First-principles data

## a-InGaZnO (In:Ga:Zn = 3:2:1), O atom (bonded to 2 In and 1 Ga; 2.93 Å from the defect) at an O vacancy holding one H (charge -1; as H on metal; the missing O was bonded to 4 In; nearest metals In at 1.9 Å, In at 2.1 Å, In at 2.4 Å, In at 2.9 Å and Ga at 3.5 Å)
HSE06 on r2SCAN geometries results
remark: such values missed their lab check; a learned potential made the glass; it may ionize in a larger cell; metals trap two of the electrons, and in HSE06 such forms are almost never as stable as charge +1
¹⁷O quadrupole coupling C_Q (eQV_zz/h): 5.63 MHz

## F-43m GaAs containing 3.4×10²⁰ cm⁻³ of Ca_Ga defects (1.56% of Ga sites), periodically doped with neutral impurities, r2SCAN cell parameters from before doping, excluding SOC
TASK on r2SCAN geometries results
remark: not checked against measurements
hole Fermi energy (Ev − EF) with the acceptors replaced by host atoms and their holes compensated by jellium: 0.151 eV